alpha-Al2O3 in R-3c, interstitial H, charge 0, spin 1/2, about S6 symmetry, nucleus: Al with 6 O at 1.85 to 1.97 Å, 5.51 Å from the atom with the most spin, mean of 6 alike by DD-PBE0 on HSE06 geometries (remark: this charge is never the stable one) → ²⁷Al quadrupolar coupling constant 2.03 MHz, integrated spin magnetization in the atom's Voronoi volume 0.000 electrons